First-principles data

Formula & Symmetry & System & Theory & Remark & Result \\
\hline
polar Pca2_1 Hf$_{0.5}$Zr$_{0.5}$O$_2$(001) slab between the O faces of two RuO$_2$(100) electrodes shorted together & - & 8 cation planes thick, ordered alloy, rutile RuO2 strained to fit the film, abrupt single-domain model, polarization counted from cubic fluorite, with 1 O removed for each outermost cation at its top interface, at the bottom electrode & RPBE on r²SCAN+rVV10 geometries & the same calculation in r2SCAN+rVV10 missed its lab check; an electrode reconstructed; sensitive to spin; includes any change in the interface's bonding & ferroelectric modulation of the electron barrier height (polarisation away from minus towards the electrode) 1.59 eV \\
a-In–Ga–Zn–O with cation ratio In:Ga:Zn = 2:1:3 & - & Zn atom (bonded to 4 O; 3.13 Å from the defect) at an O vacancy holding two H (charge 0; as two H on metals; the missing O was bonded to 3 In and 1 Zn; nearest metals In at 2.0 Å, In at 2.1 Å, Zn at 2.5 Å, In at 2.6 Å and Zn at 3.2 Å) & r2SCAN & such values missed their lab check; a learned potential made the glass & ⁶⁷Zn quadrupole coupling constant (C_Q) -13.6 MHz; electric-field-gradient (EFG) asymmetry η 0.12 \\
the aqueous cleavage of the Si-O bond of Si(OH)2F-OH by H2PO4⁻ & - & 3 further explicit waters, etchant at 1 mol/L, associative path & ωB97M-V/C-PCM//B3LYP-D4 & this method missed its lab check; the change with temperature is unreliable & log10 of the Eyring rate constant per bond (s⁻¹) at 80 °C and 1 M etchant 7.8; log10 of the Eyring rate constant per bond (s⁻¹) at 160 °C and 1 M etchant 6.9 \\
bare (110)-oriented Mo & - & band of the In-C stretch of CH3 bonded to In (one mode per cell) at the reacting site after the step InMe3 → InMe2* + Me*, cell area 1.1 nm² & r²SCAN+rVV10 & the product may have lower forms & mean bond distance of the stretching bonds 2.157 Å; Cartesian interatomic force constant along the bond 9.3 eV/Å² \\
Ga$_2$O$_3$ with an amorphous structure & - & hydroxyl's O at interstitial H (charge +1) & HSE06 ΔSCF on r²SCAN geometries & a learned potential made the glass; without the cell's charged background, about 0.2 eV higher per unit of positive charge; some sites include a lasting rearrangement of the glass & ΔE$_B$(O 1s) relative to the O average in the defect-free film (mean of 31 sites) 1.40 eV; lowest O 1s core-level shift among 31 sites, relative to the mean O 1s binding energy of the defect-free film 0.75 eV; highest of 31 site-resolved oxygen 1s binding-energy shifts, with the oxygen mean in the defect-free film taken as zero 2.02 eV; O 1s BE shift vs. the defect-free film's O mean (average of the 26 sites with 2 Ga as bonded neighbors) 1.41 eV; O 1s BE shift vs. the defect-free film's O mean (average of the 5 sites with 3 Ga as bonded neighbors) 1.37 eV \\
gaseous SiCpCl2 & - & name: dichloro(cyclopentadienyl)silicon & G0W0@ωB97X-D3(BJ)//ωB97X-D3(BJ) & not checked against measurements & electron binding energy of occupied level 25, numbered downward from the highest with degenerate levels taken together 26.9 eV \\
freestanding ($\bar{1}$11)-oriented monoclinic ZrO$_2$ (P21/c) thin film with a thickness of 6 cation layers & - & H$_2$O-covered faces (2 per face), doped with 1 Sr on Zr sites and 1 O vacancy per 44 Å² cell, dopants one cation layer below the surface & r²SCAN on r²SCAN+rVV10 geometries & the same calculation in r2SCAN+rVV10 missed its lab check & segregation energy from the film center, negative if favorable -0.181 eV per Sr \\
CH$_3$O on Ru(0001) with 5.9 preadsorbed CH$_3$ per nm² & - & surface cell area 1.02 nm² & optB88-vdW//rev-vdW-DF2 & the same calculation in rev-vdW-DF2 missed its lab check on clean surfaces & formation energy (gas-phase references: CH$_4$, H$_2$O, H$_2$) 0.48 eV; ΔΔE_ads vs. clean surface (positive = weaker binding) 0.20 eV \\
Zn(OH)(H$_2$O)$_2$-TeH in an aqueous medium & - & dash indicates the target bond, before onset of attack & B3LYP-D4/C-PCM & - & r(Zn–Te_leaving) 2.582 Å \\
product complex for the gas-phase ligand-exchange reaction PtH$_2$F$_4$ + BH$_3$ → PtH$_3$F$_3$ + BH$_2$F & - & spin singlet & ωB97X-D3(BJ) & - & d(B–F) for the bond formed by the reaction 1.40 Å; Mayer bond order of the new B–F bond made by the reaction 0.88 \\
C & Fd-3m & Mg on C's site next to Si on C's site, charge -1, spin 1/2, about Cs symmetry, nucleus: Si with 4 C at 1.83 to 1.94 Å and 1 Mg at 2.22 Å, part of the defect, 1.94 Å from the atom with the most spin & PBEsol on HSE06 geometries & - & spin density integrated over the atom's Voronoi cell 0.018 electrons \\
CH$_3$NCH$_2$* on Si-terminated TaSi$_2$(10$\bar{1}$2) precovered with 11.8 Si*/nm² & - & surface cell area 1.53 nm² & rev-vdW-DF2 & this method missed its lab check on clean surfaces & chemisorption or physisorption energy (negative if bound) -2.02 eV; ΔΔE_ads vs. clean surface (positive = weaker binding) -0.08 eV \\
HfO2 & Pca21 & Sr on Hf's site next to interstitial H, in its lowest form at each charge & HSE06 & not checked against measurements & Ω$_{rel}$ for q = -1 with E$_F$ at the valence-band maximum 15.0 Å^3; Ω$_{rel}$ for q = -1 with E$_F$ at the conduction-band minimum 13.6 Å^3; slope of defect formation energy vs. (001) biaxial tensile strain, charge state -1, Fermi level at VBM -270 meV/%; strain derivative of the defect formation energy under uniaxial tension along [100], charge state -1, Fermi level at the VBM -60 meV/% \\
SiH$_3$OCH(CH$_3$)$_2$(a) → SiH$_2$OCH(CH$_3$)$_2$(a) + H(a) on Ti$_5$Si$_3$(0001)-Si/Ti & - & - & RPBE//rev-vdW-DF2 & the program warned about an electronic state; the saddle has no imaginary mode on a rigid slab; the barrier may be too low, as DFT didn't follow the whole path; it probably has a faster way to split; the saddle is mainly another motion than the bond's breaking & activation barrier relative to the adsorbed reactant 0.40 eV \\
wurtzite AlN & P6$_3$mc & ($\mathrm{Hf_{Al}}$ + $\mathrm{V_{Al}}$) complex, charge 0, spin 1, about Cs symmetry, nucleus: Al with 4 N at 1.87 to 1.89 Å, 1.87 Å from the atom with the most spin, mean of 2 alike, the lower in isotropic coupling's size of 2 such & HSE06 & the isotropic part lacks core polarization & isotropic component of the aluminum-27 hyperfine interaction -14.6 MHz; b(²⁷Al) = (A$_∥$ − A$_{iso}$)/2 0.60 MHz \\
bixbyite In$_2$O$_3$ & - & $\mathrm{Cd_{In}}$ defect, charge +1, spin 1, on the In site with 6 O at a mean 2.19 Å, about C2 symmetry, nucleus: O with 3 In at 2.16 to 2.19 Å and 1 Cd at 2.25 Å, 2.84 Å from the atom with the most spin, mean of 2 alike & HSE06 & a lower, rearranged state exists & l = 1 component of the spin population in the atom's PAW sphere 0.111 electrons \\